When LaBi3O6 in C2/c is calculated with r²SCAN+rVV10, the enthalpy of formation is -1.95 eV per atom.
We ran r2SCAN meta-GGA on Zr4Sb2O13 in P1 and found that its enthalpy of formation is -2.85 eV per atom.
We ran r²SCAN+rVV10 on Ni4Sb5Te9 in C2/m (spin-paired calculation) and found that its enthalpy of formation is -0.12 eV per atom.
We ran r2SCAN meta-GGA on V2AgAl in P4/nmm and found that its enthalpy of formation is -0.17 eV per atom.
When Zn3FeO4 in P4/mmm is calculated with r²SCAN+U, the enthalpy of formation is -1.55 eV per atom.
When Zr3N4 in Pnma is calculated with r2SCAN meta-GGA, the enthalpy of formation is -1.81 eV per atom.
When Sb3S4 in Pnma is calculated with r²SCAN+rVV10, the enthalpy of formation is -0.27 eV per atom.
We ran r²SCAN+rVV10 on SnIr2O7 in Cmc21 and found that its enthalpy of formation is -1.06 eV per atom.
When Y2NiSiO6 in Cmc21 is calculated with r²SCAN+U, the enthalpy of formation is -3.10 eV per atom.
We ran r²SCAN+rVV10 on FeIrAl in C2/m and found that its enthalpy of formation is -0.56 eV per atom.
We ran r2SCAN meta-GGA on Sr7V8O24 in Pm-3m and found that its enthalpy of formation is -2.97 eV per atom.
We ran r2SCAN meta-GGA on LiCo2Ga in I4/mmm and found that its enthalpy of formation is -0.04 eV per atom.
We ran r2SCAN meta-GGA on Sr5As2S2 in Cmcm and found that its enthalpy of formation is -1.79 eV per atom.
We ran r2SCAN meta-GGA on Pt9Si in Pmma and found that its enthalpy of formation is -0.24 eV per atom.
When Ca2YFe6As6 in I4/mmm is calculated with r2SCAN meta-GGA, the enthalpy of formation is -0.59 eV per atom.
When CaMn2F6 in Pbcn is calculated with r²SCAN+U, the enthalpy of formation is -3.38 eV per atom.
We ran r²SCAN+rVV10 on Zn3HfPN5 in Pmmn and found that its enthalpy of formation is -0.54 eV per atom.
When Al2HfTe5 in Cmcm is calculated with r²SCAN+rVV10, the enthalpy of formation is -0.65 eV per atom.
We ran r2SCAN meta-GGA on Zr8C5 in R-3m and found that its enthalpy of formation is -0.83 eV per atom.
We ran r2SCAN meta-GGA on Ti6Mo2Mn11 in P-6m2 and found that its enthalpy of formation is -0.10 eV per atom.
When Mo4Fe4GeSi3 in Pmn21 is calculated with r2SCAN meta-GGA, the enthalpy of formation is -0.22 eV per atom.
When Ti2Zn3Sn in P-62m is calculated with r2SCAN meta-GGA, the enthalpy of formation is -0.16 eV per atom.
When IrP2O5 in P321 is calculated with r²SCAN+rVV10, the enthalpy of formation is -1.73 eV per atom.
We ran r2SCAN meta-GGA on ScZn2Ga in Pnma and found that its enthalpy of formation is -0.41 eV per atom.
We ran r²SCAN+rVV10 on Ru3As2 in Pm and found that its enthalpy of formation is -0.20 eV per atom.
When CoSiTe3 in R-3 (spin-paired calculation) is calculated with r²SCAN+rVV10, the enthalpy of formation is -0.12 eV per atom.
When CaZn3S4 in P63/mmc is calculated with r2SCAN meta-GGA, the enthalpy of formation is -1.04 eV per atom.
We ran r2SCAN meta-GGA on Ca3RuO5 in P-1 and found that its enthalpy of formation is -2.53 eV per atom.
In the lab, Co0.75Se (alloy, γ) shows a formation enthalpy of -71.4 kJ/mol (873 K result recalculated to 298 K with estimated heat capacity, isopiestic vapour pressure). We ran r2SCAN meta-GGA on Co3Se4 in Cmmm and found that its enthalpy of formation is -0.19 eV per atom.
When SbC2N2F5 in Cmcm is calculated with HSE06+D3, the enthalpy of formation is -1.08 eV per atom.
In experiments on Ag2Se (P212121), the formation enthalpy is -9 kcal/mol (298 K). When Ag2Se in P42/m (spin-paired calculation) is calculated with HSE06 hybrid DFT, the enthalpy of formation is -0.17 eV per atom.
We ran r2SCAN meta-GGA on NbVMn4 in P1 and found that its enthalpy of formation is 0.04 eV per atom.